compound, space group, functional, electron effective mass [m_e]
MgAl₂S₄ (magnesium thioaluminate), R-3m, r2SCAN+rVV10, 0.48
PbTi₂O₅, Pmmn, r2SCAN meta-GGA, 1.65